DFT results

DFT-PBEsol gives VHf [#221] (remark: not the ground state) a bulk elastic modulus of 105 GPa.
SevenNet-l3i5 (machine-learned potential) gives cadmium tin nitride [#156] a bulk elastic modulus of 110 GPa.
MACE-MPA-0 (machine-learned potential) gives Sc₅SbSe₄Te₅ [#8] a bulk elastic modulus of 17 GPa.
MACE-MPA-0 (machine-learned potential) gives Co₂PdSi₆ [#71] a bulk elastic modulus of 164 GPa.